{"formula": "monoclinic B4C", "sg": "Cm, No. 8", "case": "Pt_i defect", "xc": "r2SCAN", "nearest-neighbour Pt–B distance, charge state +2 [Å]": 1.97, "nearest-neighbour Pt–B distance, charge state +1 [Å]": 1.96, "nearest-neighbour Pt–B distance, charge state -2 [Å]": 1.99}